DFT results

Calculations on the reaction O-[C5H15N2Si]* + Hf(NMe2)4 → O-Hf(NMe2)3* + [C5H15N2Si]NMe2 (Hf(NMe2)4 = tetrakis(dimethylamido)hafnium) at a full inhibitor layer of tris(dimethylamino)(methyl)silane (bound by SiMe(NMe2)3 + H* → SiC5H15N2* + C2H7N; 1.4 per nm²), less one molecule per cell, on OH-terminated amorphous SiO2 (4.1 OH nm⁻²) (1.45 nm² cell, gas at 10 Pa) with transition-state theory on ωB97M-V//r2SCAN+rVV10 (remark: not checked against measurements; one patch of a glass that a learned potential made; the slab has a lower form; with estimated vibrations) yield a log10 of the rate constant of the reaction from the adsorbed state in s⁻¹ (250 °C) of -6.4.